First-principles data

With HSE06 hybrid DFT, we obtain for the (010) surface of In3Ga2P5 (space group Imm2) (10.1 Å film) an ionisation energy of 5.4 eV.
With r2SCAN meta-GGA, we obtain for a neutral Mo-on-Fe antisite defect in cubic MgMoFe4 (space group F-43m, No. 216) (24-atom host supercell) (remark: doubtful) an average displacement of first-nearest-neighbor atoms away from the defect site of 0.040 angstrom and a maximum change in position of a host atom of 0.044 angstrom.
With r2SCAN meta-GGA, we obtain for orthorhombic HfZrTi2Al3 (space group Amm2, No. 38) a mean atomic volume of 18 Å³ per atom.
Calculations on tetragonal AgCu5 (space group P4/mmm, No. 123) with GGA-PBEsol yield a mean atomic volume of 12 Å³ per atom.